Simulation summary

compound, symmetry, system, method, remark, result
IrCo2Cu2Al, "Imm2, No. 44", under an applied pressure of 12 GPa, PBEsol, -, magnetic moment 0.40 Bohr magnetons per atom
PbZn4Se5, "I-4m2, No. 119", -, PBE0, -, calculated band gap Eg 2.28 eV
Li8In, "I4/mmm, No. 139", -, AM05, -, ΔHf -0.10 eV atom⁻¹
niccolite (nickel arsenide), -, -, PBEsol, -, lowest optical phonon frequency at Γ (imaginary shown as negative) 114.0 cm^-1
LaFe2BiO6, "R-3, No. 148", -, PBEsol, not the ground state, atomic volume 14.8 Å³ per atom
Mn2CoS2O4, Cm, "+1.6% uniaxial strain along [010], other dimensions held", HSE06, -, density of states within about 0.2 eV of the Fermi energy 0.194 states/eV per atom; spin polarisation in the vicinity of the Fermi level 26.82 %; maximum atom-resolved spin moment 2.947 μB
Hf2S3, "C2/m, No. 12", -, r2SCAN, -, density ρ 7.664 g/cm³; lattice constant a 6.191 Å; lattice parameter c 6.268 Å; lattice angle β of the conventional cell 109.2 degrees; mean distance between the hafnium site and the 6 closest atoms 2.553 Å
antiperovskite Ca3SnO, -, uniaxial [111] strain of +0.75%, HSE06, doubtful, calculated band gap Eg 0.46 eV